1. indium gallium aluminum nitride (InGaAlN3) (Cm, no. 8), (010) surface, 8.1 Å slab: DFT-PBE CBM depth below vacuum 4.23 eV
2. yttrium tantalate (YTaO4) (I-4m2, no. 119), (100) surface, 8.0 Å slab: DFT-HSE06 CBM depth below vacuum 2.61 eV
3. ordered Zr0.25Ti0.75O2 (Cmmm, no. 65), (010) surface, 9.8 Å slab: DFT-HSE06 CBM depth below vacuum 4.98 eV
4. low cristobalite (silica), (001) surface, 8.8 Å slab: PW91 CBM depth below vacuum 4.45 eV [experiment: SiO2 (amorphous): electron affinity 0.9 eV (298 K)]
5. corundum-type In2O3 (R-3c), (0001) surface, 9.8 Å film: revPBE CBM depth below vacuum 5.21 eV [experiment: In2O3 (Ia-3): electron affinity 4.5 eV]
6. wurtzite indium antimonide (P63mc, no. 186), (10-10) surface, 16.2 Å slab: LAK CBM depth below vacuum 4.02 eV [experiment: InSb (F-43m): electron affinity 4.59 eV (300 K)]
7. Bi3Sb3Se5S4, 2D form: PBEsol+D3(BJ) CBM depth below vacuum 5.18 eV
8. rock-salt CaO (Fm-3m), (110) surface, 13.3 Å film: DFT (LDA) CBM depth below vacuum 1.57 eV [experiment: CaO (Fm-3m): electron affinity 1 eV]
9. ordered Ge0.8Si0.2 (C2/m, no. 12), (001) surface, slab thickness 16.5 Å, H-passivated: DFT-PBE CBM depth below vacuum 3.77 eV
10. MgZn4SSe4 (R3m, no. 160), (11-20) surface, 6.0 Å slab: DFT-HSE06 CBM depth below vacuum 3.24 eV
11. ordered Hf0.25Zr0.75Se2 (P-3m1, no. 164), 2D form, number of layers: 3: rev-vdW-DF2 CBM depth below vacuum 5.46 eV
12. rock-salt lithium chloride (Fm-3m, no. 225), (001) surface, 7.7 Å slab: DFT (LDA) CBM depth below vacuum 1.63 eV